First-principles data

When the mercury phosphide HgP$_2$ (Pna2$_1$) (temperature: 300) is calculated with r²SCAN+rVV10, the lattice thermal conductivity in its best direction at 300 K by the Boltzmann equation in r2SCAN is 2.66 W/(m K), the mean lattice thermal conductivity with one isotope of each element at 300 K by the Boltzmann equation in r2SCAN is 2.13 W/(m K), the share of the heat-carrying phonons' scattering that is by four-phonon collisions at 300 K by the Boltzmann equation in r2SCAN is 15.7 %, the free path beyond which half of the heat is carried at 300 K by the Boltzmann equation in r2SCAN is 104.2 nm, the lattice thermal conductivity along a at 300 K by the Boltzmann equation in r2SCAN is 2.22 W/(m K) and the lattice thermal conductivity along b at 300 K by the Boltzmann equation in r2SCAN is 1.48 W/(m K).

When CaCo2O4 (P21/m) (temperature: 300) is calculated with r²SCAN+rVV10, the lattice thermal conductivity in its best direction at 300 K by the Boltzmann equation in r2SCAN is 40.17 W/(m K), the mean lattice thermal conductivity with one isotope of each element at 300 K by the Boltzmann equation in r2SCAN is 31.07 W/(m K), the share of the heat-carrying phonons' scattering that is by four-phonon collisions at 300 K by the Boltzmann equation in r2SCAN is 2.8 %, the free path beyond which half of the heat is carried at 300 K by the Boltzmann equation in r2SCAN is 53.1 nm, the lattice thermal conductivity along a at 300 K by the Boltzmann equation in r2SCAN is 40.17 W/(m K) and the lattice thermal conductivity along b at 300 K by the Boltzmann equation in r2SCAN is 35.15 W/(m K).

When the aluminum bismuth antimonide Al$_4$BiSb$_3$ (R3m) (temperature: 300) is calculated with r²SCAN, the lattice thermal conductivity in its best direction at 300 K by the Boltzmann equation in r2SCAN is 33.24 W/(m K), the mean lattice thermal conductivity with one isotope of each element at 300 K by the Boltzmann equation in r2SCAN is 28.88 W/(m K), the share of the heat-carrying phonons' scattering that is by four-phonon collisions at 300 K by the Boltzmann equation in r2SCAN is 19.5 %, the free path beyond which half of the heat is carried at 300 K by the Boltzmann equation in r2SCAN is 187.2 nm, the lattice thermal conductivity along a at 300 K by the Boltzmann equation in r2SCAN is 33.24 W/(m K) and the lattice thermal conductivity along b at 300 K by the Boltzmann equation in r2SCAN is 33.24 W/(m K).

We ran r²SCAN+rVV10 on ordered Mg$_{0.75}$Hg$_{0.25}$Te (P$\bar{4}$m2) (temperature: 300) and found that its lattice thermal conductivity in its best direction at 300 K by the Boltzmann equation in r2SCAN is 2.08 W/(m K), its mean lattice thermal conductivity with one isotope of each element at 300 K by the Boltzmann equation in r2SCAN is 1.72 W/(m K), its share of the heat-carrying phonons' scattering that is by four-phonon collisions in r2SCAN with dispersion forces at 300 K is 26 %, its free path beyond which half of the heat is carried at 300 K by the Boltzmann equation in r2SCAN is 16.4 nm, its lattice thermal conductivity along a at 300 K by the Boltzmann equation in r2SCAN is 2.08 W/(m K) and its lattice thermal conductivity along b at 300 K by the Boltzmann equation in r2SCAN is 2.08 W/(m K).

We ran r²SCAN on the zinc molybdenum nitride ZnMoN$_2$ (P6$_3$mc) (temperature: 300, grain: 20) and found that its lattice thermal conductivity in its best direction at 300 K by the Boltzmann equation in r2SCAN is 22.01 W/(m K), its mean lattice thermal conductivity with one isotope of each element at 300 K by the Boltzmann equation in r2SCAN is 20.27 W/(m K), its share of the heat-carrying phonons' scattering that is by four-phonon collisions at 300 K by the Boltzmann equation in r2SCAN is 6.0 %, its free path beyond which half of the heat is carried at 300 K by the Boltzmann equation in r2SCAN is 26.3 nm, its lattice thermal conductivity along a at 300 K by the Boltzmann equation in r2SCAN is 22.01 W/(m K) and its lattice thermal conductivity along b at 300 K by the Boltzmann equation in r2SCAN is 22.01 W/(m K).

When ordered Ge$_{0.5}$Si$_{0.5}$ (R$\bar{3}$m) is calculated with r²SCAN, the lattice thermal conductivity in its best direction at 300 K by the Boltzmann equation in r2SCAN is 91.45 W/(m K) and the rise in the lattice thermal conductivity in r2SCAN at 300 K with one isotope of each element is 17.5 %.

When Cs$_4$SiTe$_4$ (P$\bar{4}$3n) (temperature: 300) is calculated with r²SCAN+rVV10, the lattice thermal conductivity in its best direction at 300 K by the Boltzmann equation in r2SCAN is 0.38 W/(m K), the mean lattice thermal conductivity with one isotope of each element at 300 K by the Boltzmann equation in r2SCAN is 0.38 W/(m K), the share of the heat-carrying phonons' scattering that is by four-phonon collisions at 300 K by the Boltzmann equation in r2SCAN is 7.2 %, the free path beyond which half of the heat is carried at 300 K by the Boltzmann equation in r2SCAN is 15.0 nm, the lattice thermal conductivity along a at 300 K by the Boltzmann equation in r2SCAN is 0.38 W/(m K) and the lattice thermal conductivity along b at 300 K by the Boltzmann equation in r2SCAN is 0.38 W/(m K).

When the titanium vanadium oxide Ti$_5$V$_2$O$_{13}$ (P$\bar{1}$) (temperature: 300) is calculated with r²SCAN (remark: without scattering by spins), the lattice thermal conductivity in its best direction at 300 K by the Boltzmann equation in r2SCAN is 4.26 W/(m K), the mean lattice thermal conductivity with one isotope of each element at 300 K by the Boltzmann equation in r2SCAN is 3.68 W/(m K), the lattice thermal conductivity along a at 300 K by the Boltzmann equation in r2SCAN is 3.77 W/(m K), the lattice thermal conductivity along b at 300 K by the Boltzmann equation in r2SCAN is 4.11 W/(m K) and the lattice thermal conductivity along c at 300 K by the Boltzmann equation in r2SCAN is 3.15 W/(m K).

We ran r²SCAN+rVV10 on ordered Ga$_{0.2}$Al$_{0.8}$As (Cmc2$_1$) (temperature: 300) and found that its lattice thermal conductivity in its best direction at 300 K by the Boltzmann equation in r2SCAN is 42.67 W/(m K), its mean lattice thermal conductivity with one isotope of each element at 300 K by the Boltzmann equation in r2SCAN is 39.01 W/(m K), its share of the heat-carrying phonons' scattering that is by four-phonon collisions at 300 K by the Boltzmann equation in r2SCAN is 11.0 %, its free path beyond which half of the heat is carried at 300 K by the Boltzmann equation in r2SCAN is 392.7 nm, its lattice thermal conductivity along a at 300 K by the Boltzmann equation in r2SCAN is 33.26 W/(m K) and its lattice thermal conductivity along b at 300 K by the Boltzmann equation in r2SCAN is 40.15 W/(m K).

We ran r²SCAN on the ruthenium beryllium silicide RuBeSi (I4mm) (temperature: 300) (remark: without scattering by electrons) and found that its lattice thermal conductivity in its best direction at 300 K by the Boltzmann equation in r2SCAN is 27.29 W/(m K), its mean lattice thermal conductivity with one isotope of each element at 300 K by the Boltzmann equation in r2SCAN is 28.85 W/(m K), its lattice thermal conductivity along a at 300 K by the Boltzmann equation in r2SCAN is 27.29 W/(m K), its lattice thermal conductivity along b at 300 K by the Boltzmann equation in r2SCAN is 27.29 W/(m K) and its lattice thermal conductivity along c at 300 K by the Boltzmann equation in r2SCAN is 24.42 W/(m K).

We ran r²SCAN on the Rb-Sn-Bi compound RbSnBi (C222$_1$) (temperature: 300) and found that its lattice thermal conductivity in its best direction at 300 K by the Boltzmann equation in r2SCAN is 0.28 W/(m K), its mean lattice thermal conductivity with one isotope of each element at 300 K by the Boltzmann equation in r2SCAN is 0.27 W/(m K), its share of the heat-carrying phonons' scattering that is by four-phonon collisions at 300 K by the Boltzmann equation in r2SCAN is 12.0 %, its free path beyond which half of the heat is carried at 300 K by the Boltzmann equation in r2SCAN is 16.2 nm, its lattice thermal conductivity along a at 300 K by the Boltzmann equation in r2SCAN is 0.27 W/(m K) and its lattice thermal conductivity along b at 300 K by the Boltzmann equation in r2SCAN is 0.28 W/(m K).

When the magnesium indium tin arsenide MgIn$_2$SnAs$_4$ (I$\bar{4}$2m) is calculated with r²SCAN+rVV10, the lattice thermal conductivity in its best direction at 300 K by the Boltzmann equation in r2SCAN is 12.66 W/(m K) and the rise in the lattice thermal conductivity in r2SCAN with dispersion forces at 300 K with one isotope of each element is 0.8 %.

When PbAs2O6 (P63/mcm) (temperature: 300) is calculated with r²SCAN, the lattice thermal conductivity in its best direction at 300 K by the Boltzmann equation in r2SCAN is 11.88 W/(m K), the mean lattice thermal conductivity with one isotope of each element at 300 K by the Boltzmann equation in r2SCAN is 9.32 W/(m K), the share of the heat-carrying phonons' scattering that is by four-phonon collisions at 300 K by the Boltzmann equation in r2SCAN is 5.6 %, the free path beyond which half of the heat is carried at 300 K by the Boltzmann equation in r2SCAN is 15.5 nm, the lattice thermal conductivity along a at 300 K by the Boltzmann equation in r2SCAN is 11.88 W/(m K) and the lattice thermal conductivity along b at 300 K by the Boltzmann equation in r2SCAN is 11.88 W/(m K).

We ran r²SCAN+rVV10 on the radium gold phosphide Ra$_2$AuP (Fm$\bar{3}$m) (temperature: 300) and found that its lattice thermal conductivity in its best direction at 300 K by the Boltzmann equation in r2SCAN is 1.40 W/(m K), its mean lattice thermal conductivity with one isotope of each element at 300 K by the Boltzmann equation in r2SCAN is 1.40 W/(m K), its share of the heat-carrying phonons' scattering that is by four-phonon collisions at 300 K by the Boltzmann equation in r2SCAN is 28.1 %, its free path beyond which half of the heat is carried at 300 K by the Boltzmann equation in r2SCAN is 9.5 nm, its lattice thermal conductivity along a at 300 K by the Boltzmann equation in r2SCAN is 1.40 W/(m K) and its lattice thermal conductivity along b at 300 K by the Boltzmann equation in r2SCAN is 1.40 W/(m K).

We ran r²SCAN on the cobalt aluminum oxide CoAlO$_3$ (R3c) (temperature: 300) and found that its lattice thermal conductivity in its best direction at 300 K by the Boltzmann equation in r2SCAN is 68.45 W/(m K), its mean lattice thermal conductivity with one isotope of each element at 300 K by the Boltzmann equation in r2SCAN is 60.43 W/(m K), its share of the heat-carrying phonons' scattering that is by four-phonon collisions at 300 K by the Boltzmann equation in r2SCAN is 2.0 %, its free path beyond which half of the heat is carried at 300 K by the Boltzmann equation in r2SCAN is 115.5 nm, its lattice thermal conductivity along a at 300 K by the Boltzmann equation in r2SCAN is 56.32 W/(m K) and its lattice thermal conductivity along b at 300 K by the Boltzmann equation in r2SCAN is 56.32 W/(m K).

When Mo$_3$Te$_2$Se$_4$ (C2/c) (temperature: 300) is calculated with r²SCAN+rVV10, the lattice thermal conductivity in its best direction at 300 K by the Boltzmann equation in r2SCAN is 30.70 W/(m K), the mean lattice thermal conductivity with one isotope of each element at 300 K by the Boltzmann equation in r2SCAN is 22.04 W/(m K), the share of the heat-carrying phonons' scattering that is by four-phonon collisions at 300 K by the Boltzmann equation in r2SCAN is 1.9 %, the free path beyond which half of the heat is carried at 300 K by the Boltzmann equation in r2SCAN is 163.0 nm, the lattice thermal conductivity along a at 300 K by the Boltzmann equation in r2SCAN is 30.70 W/(m K) and the lattice thermal conductivity along b at 300 K by the Boltzmann equation in r2SCAN is 30.48 W/(m K).